At the rev-vdW-DF2 level, Ni in place of one Cu atom 3.7 Å below the Cu(110) surface shows a height of Ni above the clean surface's top atoms of -3.76 Å, a displacement of Ni from the lattice site of 0.02 Å, a distance from Ni to the nearest Cu of 2.53 Å, a Bader charge of Ni of -0.08 e and a largest displacement of a host atom of 0.03 Å.
At the rev-vdW-DF2 level, substitutional Ni at a site 4.4 Å below the W(110) surface shows a height of Ni above the clean surface's top atoms of -4.49 Å, a displacement of Ni from the lattice site of 0.07 Å, a distance from Ni to the nearest W of 2.69 Å, a Bader charge of Ni of -0.31 e and a largest displacement of a host atom of 0.06 Å.
At the rev-vdW-DF2 level, Ni_Al in CoAl(110) (top surface layer, Al/Co-terminated) shows a height of Ni above the clean surface's top atoms of -0.16 Å, a displacement of Ni from the lattice site of 0.16 Å, a distance from Ni to the nearest Co of 2.43 Å, a distance from Ni to the nearest Al of 2.75 Å, a Bader charge of Ni of -0.24 e and a largest displacement of a host atom of 0.09 Å.
At the rev-vdW-DF2 level, substitutional Ni at the Ir site 0.8 Å below the Si-terminated IrSi(011) surface (axes b < a < c) shows a height of Ni above the clean surface's top atoms of -0.84 Å, a displacement of Ni from the lattice site of 0.02 Å, a distance from Ni to the nearest Si of 2.35 Å, a distance from Ni to the nearest Ir of 2.74 Å, a Bader charge of Ni of -0.16 e and a largest displacement of a host atom of 0.10 Å.
According to rev-vdW-DF2, substitutional Ni at the Ta site 4.0 Å below the Al-terminated Al3Ta(110) surface has a height of Ni above the clean surface's top atoms of -3.57 Å, a displacement of Ni from the lattice site of 0.41 Å, a distance from Ni to the nearest Al of 2.57 Å, a Bader charge of Ni of -1.15 e and a largest displacement of a host atom of 0.12 Å.
According to rev-vdW-DF2, substitutional Ni at a site 2.2 Å below the Ta(110) surface has a height of Ni above the clean surface's top atoms of -2.36 Å, a displacement of Ni from the lattice site of 0.12 Å, a distance from Ni to the nearest Ta of 2.71 Å, a Bader charge of Ni of -0.75 e and a largest displacement of a host atom of 0.17 Å.
According to rev-vdW-DF2, one Ni dopant at a first-layer Ru lattice site of the Ru(0001) slab has a height of Ni above the clean surface's top atoms of -0.03 Å, a displacement of Ni from the lattice site of 0.03 Å, a distance from Ni to the nearest Ru of 2.56 Å, a Bader charge of Ni of -0.03 e and a largest displacement of a host atom of 0.02 Å.